Computed values

vdW-DF2 predicts that Al6C3TeS2 (C2, monoclinic) (remark: doubtful: it includes the strain energy of another functional's geometry) has a mixing enthalpy with respect to P-4m2 Al2CS and P-4m2 Al2CTe of 34.74 meV per atom.